Computed values

CF3COOH on clean Ir(111), coverage 0.98 per nm², intact by rev-vdW-DF2 -> shortest bond from adsorbate C to surface Ir 2.12 Å